DFT results

At the DFT (r2SCAN) level, TiAu4 (I4/m) shows a density of states within about 0.4 eV of the Fermi energy of 0.712 states/eV per atom.